First-principles data

formula; symmetry; system; functional; remark; orbital MR (B ⊥ I, Bλ = 100 T nm, three-axis average) [%]; orbital MR (B ⊥ I, Bλ = 1000 T nm, three-axis average) [%]; longitudinal orbital MR ratio [ρ(B) − ρ(0)]/ρ(0) at Bℓ = 100 T nm, three-axis mean [%]; longitudinal orbital MR ratio [ρ(B) − ρ(0)]/ρ(0) at Bℓ = 1000 T nm, three-axis mean [%]
Y2Pt; Pnma; r2SCAN structure, axes b < a < c; r2SCAN + Boltzmann transport with a constant mean free path; not checked against measurements; 2.5; 53; 1.0; 16
Li; Im-3m; r2SCAN structure; PBEsol + Boltzmann transport with a constant mean free path; not checked against measurements; 0.002; 0.13; 0.001; 0.10
ScAlGe; Cmcm; r2SCAN structure, axes a < c < b; r2SCAN with spin–orbit coupling + Boltzmann transport with a constant mean free path; not checked against measurements; 1.4; 38; 0.50; 14
AlB2-type NbB2; -; r2SCAN lattice parameters and atomic positions; PBEsol + Boltzmann transport with a constant mean free path; not checked against measurements; 1.0; 24; 0.41; 13
beta-Ni3Sb; Fm-3m; r2SCAN structure; HSE06 + Boltzmann transport with a constant mean free path; "not checked against measurements; the lattice has imaginary phonons at 295 K in one or more functionals"; 0.47; 12; 0.38; 8.8
orthorhombic TiPtSi; Pnma; r²SCAN geometry, b < a < c setting; LAK + Boltzmann transport with a constant mean free path; not checked against measurements; 4.2; 170; 0.90; 18
orthorhombic Al6Re; Cmcm; r²SCAN geometry, b < a < c setting; HSE06 + Boltzmann transport with a constant mean free path; not checked against measurements; 0.82; 23; 0.37; 12
orthorhombic Zr2CuSi4; Cmcm; relaxed using the r2SCAN functional, c the shortest axis and b the longest; HSE06 + Boltzmann transport with a constant mean free path; not checked against measurements; 3.1; 80; 1.3; 18